Calculated properties

Crystal & Functional & Specific interface energy γ_i [J/m^2] \\
\hline
LaRh₃ on top of AlGaN₂(0001) & r2SCAN meta-GGA & 1.14 \\
Hf₂Cu on top of N-terminated diamond(110) & r2SCAN meta-GGA & 3.87 \\
AuSb₂ on top of AlGaSb₂(001) & r2SCAN meta-GGA & 0.57 \\
AuIn₂ on top of Si(110) & r2SCAN meta-GGA & 0.91 \\
Zr2Cu on GaAs(110) & r2SCAN meta-GGA & -0.58 \\
Nb₅Si₃ on top of c-BN(110) & r2SCAN meta-GGA & 4.04 \\
TiIr on c-BN(001) & r2SCAN meta-GGA & 2.82 \\
Er3Si5 on CdTe(110) & r2SCAN meta-GGA & 0.11 \\
Nb₄N₅ on top of Ga₂AsSb(001) & r2SCAN meta-GGA & 1.48 \\
NbCrN on top of c-BN(001) & r2SCAN meta-GGA & 1.76 \\
ScSi on top of Si(110), with La segregated at the interface & r2SCAN meta-GGA & 0.36 \\
GdSi on AlN(10-10) & r2SCAN meta-GGA & 1.60 \\